Calculated properties

Q: What does hybrid DFT (HSE06) give for P 2p3/2 core electrons in MnPS3 (space group No. 12)?
A: The binding energy with respect to the top of the valence band is 130.57 eV.

Task: estimate the r2SCAN+U result for NiCa4O6 (space group No. 167).
Answer: avg. on-site spring constant k of Ca 145 N/m, avg. on-site spring constant k of Ni 515 N/m and avg. on-site spring constant k of O 168 N/m

Task: estimate the r2SCAN+U result for Ba2Mn(OH)6 (space group P21/c).
Answer: constant-volume specific heat capacity at 298 K 0.568 J/g·K

Q: What does DFT (r2SCAN) give for Ag3NSeO3 (space group No. 161)?
A: The NN Se–O separation is 1.68 Å, the NN N–Se separation is 1.73 Å and the NN Ag–N separation is 2.15 Å.

Task: estimate the DFT (r2SCAN) result for CuSr2O2F2 (space group No. 139) (T = 600 K).
Answer: cubic anharmonic force as a percentage of the harmonic force at classical thermal displacements 28, percentage share of four-phonon interactions in the scattering of heat-conducting phonons 13 and coherences' conductivity κC as a percentage of total lattice thermal conductivity 11

Q: What does r2SCAN with spin–orbit coupling give for p-type conduction in TiSe3 (space group No. 11) (remark: The undoped crystal's own electrons and holes change the coefficient by 10 μV/K or more up to 10¹⁹ per cm³ at 300 K, up to 10²⁰ at 600 K and up to 10²⁰ at 900 K, and the second set's often at heavier doping and lower temperature too. Those values, of which some even have their sign reversed, hang on the gap, and on giving electrons and holes the same relaxation time. r2SCAN usually makes a gap too narrow. HSE06 gives these bands a gap of 0.46 eV)?
A: The Seebeck coefficient α for a doping density of 1e+18/cm³ at 300 K is -84 μV K⁻¹, the Seebeck coefficient α for a doping density of 1e+19/cm³ at 300 K is 188 μV K⁻¹, the Seebeck coefficient α for a doping density of 1e+20/cm³ at 300 K is 122 μV K⁻¹ and the Seebeck coefficient α for a doping density of 1e+21/cm³ at 300 K is 46 μV K⁻¹.

Q: What does DFT (r2SCAN) give for Sr2SnN2 (space group Cmce) (at 600 K)?
A: The frequency ω at which the normalized cumulative κL of 100 nm grains reaches 50% is 57 1/cm and the frequency ω at which the normalized cumulative κL of 100 nm grains reaches 90% is 144 1/cm.

Q: What does HSE06 with spin–orbit coupling give for electron carriers in Sr2PN3 (space group No. 64)?
A: The largest ratio of power factor to scattering time at 300 K with a thermopower of at least 100 μV/K in magnitude is 7.1 ×10¹⁰ W/(m K² s).

Q: What does HSE06 with spin–orbit coupling give for p-type conduction in Wadsley–Roth Nb9O25P (space group No. 82)?
A: The Seebeck coefficient α for a doping density of 1e+18/cm³ at 900 K is 773 μV K⁻¹, the Seebeck coefficient α for a doping density of 1e+19/cm³ at 900 K is 575 μV K⁻¹, the Seebeck coefficient α for a doping density of 1e+20/cm³ at 900 K is 377 μV K⁻¹ and the Seebeck coefficient α for a doping density of 1e+21/cm³ at 900 K is 187 μV K⁻¹.

Q: What does r2SCAN+rVV10 give for Ba3SeS2 (space group No. 164) (T = 300 K)?
A: The phonon thermal conductivity (κph) is 4.9 W/(m·K), the κL (isotopically pure) is 4.9 W/(m·K), the polycrystalline lattice thermal conductivity (100 nm grain size) is 3.1 W/(m·K), the lattice thermal diffusivity is 4.1 mm²/s, the volumetric specific heat at constant volume is 1.19 MJ/(m³ K) and the anharmonic linewidth/frequency (heat-capacity-weighted, %) is 1.8.

Q: What does DFT (r2SCAN) give for TaInMg2O6 (space group No. 146) (remark: signs depend on the cell's orientation)?
A: The 33 component of the linear electro-optic tensor r is 5.67 pm/V, the 51 component of the linear electro-optic tensor r is 1.29 pm/V, the 22 component of the linear electro-optic tensor r is -0.96 pm/V, the 13 component of the linear electro-optic tensor r is -0.75 pm/V, the 11 component of the linear electro-optic tensor r is -0.50 pm/V and the 41 component of the linear electro-optic tensor r is -0.09 pm/V.

Q: What does r2SCAN+U give for NaCrF6 (space group Pnma)?
A: The avg. on-site spring constant k of Na is 45 N/m, the avg. on-site spring constant k of Cr is 719 N/m and the avg. on-site spring constant k of F is 158 N/m.